DFT results

DD-r2SCAN predicts that B on Ga's site next to Fe on Ga's site in wurtzite GaN (P63mc) (net spin 5 μB at charge 0 and 4 μB at charge -1) has a mass-weighted displacement ΔQ between the charge states (0/-1) of 1.01 amu^½ Å and a largest displacement of an atom between the charge states (0/-1) of 0.09 Å.